First-principles data

compound	symmetry	system	method	remark	distance from the vacancy to the nearest Zn atom [angstrom]	distance from the vacancy site to its 2 nearest In neighbors [angstrom]	radial distance r from the vacancy centre (3rd nearest In atom) [angstrom]
ZnInGaO4	R3m	vacancy on O's site, ordered model, (1 Zn + 3 In)-coordinated O site, charge +2	HSE06	its small supercell probably lowers the symmetry; a lower structure may have been missed; this charge state may not be the stable one	2.33	2.41	2.42